Within PBEsol on r2SCAN geometries, B at an Ti site in a-TiB2 (average over sites) (remark: not checked against measurements; a learned potential made the glass; some hops don't start from their lowest state; some hops end in hardly any well; sites were chosen for an easy hop of the host's atom) is found to have a vacancy-mediated migration barrier into an adjacent Ti vacancy of 0.72 eV.